Simulation summary

According to HISS, the point defect Fe_Ga in monoclinic Ga2O3 (on the Ga site with 6 O neighbours at a mean 2.00 Å, net spin 4 μB at charge +1 and 5 μB at charge 0) (remark: the spin is unsure; the host also self-traps holes; such barriers missed their lab check, and real ones can be far lower) has a classical activation energy for hole capture at charge 0, from the CC diagram of 0.02 eV and a Marcus barrier for hole capture in charge state 0 of 0.03 eV. According to HISS, a vacancy of O in HfZrO4 (space group Pc) (on the O site with 2 Hf + 2 Zr neighbours at a mean 2.19 Å, net spin 1 μB at charge -1 and 0 μB at charge -2) (remark: such barriers missed their lab check, and real ones can be far lower) has a classical barrier to electron trapping by the defect in charge state -1, from configuration-coordinate curves of 0.03 eV and a Marcus barrier height for electron trapping at the defect with charge -1 of 0.03 eV. At the HSE06 hybrid DFT level, the point defect Li_Hf in baddeleyite-type HfO2 (net spin 3 μB at charge +2 and 2 μB at charge +1) (remark: the same atoms are lower as another defect; the spin is unsure; the host also self-traps holes; from an extrapolated curve; such barriers missed their lab check, and real ones can be far lower) shows a classical activation energy for hole capture at charge +1, from the CC diagram of 0.16 eV and a Marcus barrier for hole capture in charge state +1 of 0.17 eV. At the HISS level, the point defect Re_Si in beta-Si3N4 (net spin 1 μB at charge +2 and 2 μB at charge +1) (remark: such barriers missed their lab check, and real ones can be far lower) shows a classical activation energy for hole capture at charge +1, from the CC diagram of 0.01 eV and a Marcus barrier for hole capture in charge state +1 of 0.01 eV.